RPBE predicts that interstitial C at the metastable form of the coincidence interface of C54 TiSi2(001) with N-terminated TiN(111) (one solute atom per 1.38 nm², matched at 7:19 surface cells, rotated by 4.2°, TiN strained by -3.1% and -3.6%, with a the shortest axis and c the longest) (remark: the same calculation in r2SCAN missed its lab check; an idealized interface, with no sites tried inside the TiN; the clean interface may be only metastable; on the faces it's nearly two separate defects; the fracture surfaces are metastable; the host has moments that may be an artifact; the conductor would break within itself first) has a Rice-Wang change in the work of separation per solute atom (negative if embrittling) (solute on the TiSi2 fracture surface) of -1.29 eV.

PBEsol gives Pd substituting for Al at the (112)[1-10] symmetric tilt grain boundary in θ-CuAl2 (one solute atom per 0.83 nm²) (remark: not checked against measurements; the fracture surfaces are metastable) a Rice-Wang change in the work of separation per solute atom (negative if embrittling) (solute at its most stable site on either fracture surface) of 0.03 eV.

RPBE predicts that Ti substituting for Al at the coincidence interface of RuAl(110) with Ta-terminated WC-type TaN(0001) (one impurity atom per 1.51 nm², near-coincidence match of 6:10 surface cells, in-plane rotation 24.7°, misfit accommodated by straining TaN 1.6% and -0.5%) (remark: the same calculation in r2SCAN missed its lab check; an idealized interface, with no sites tried inside the TaN; the conductor would break within itself first) has a Rice-Wang change in the work of separation per solute atom (negative if embrittling) (solute on the RuAl fracture surface) of -0.05 eV.

r2SCAN gives Ni in place of Si at the WSi2(110) (tetragonal) / TiN(111) (Ti-terminated) coincidence interface (one impurity atom per 0.71 nm², near-coincidence match of 4:9 surface cells, in-plane rotation 0.2°, misfit accommodated by straining TiN 1.2% and 0.4%) (remark: this method missed its lab check; an idealized interface, with no sites tried inside the TiN; the conductor would break within itself first) a Rice-Wang change in the work of separation per solute atom (negative if embrittling) (solute on the TiN fracture surface) of 0.91 eV and a change in the work of separation per area (solute on the TiN fracture surface) of 0.21 J/m².